[HSE06+SOC] trigonal Co2Ga2Se5 (space group P-3m1): calculated energy band gap = 0.00 eV